Crystal & Symmetry & Method & Incompressibility [GPa] \\
\hline
rhombohedral TiMo₃B₈ & R3m & r²SCAN & 299 \\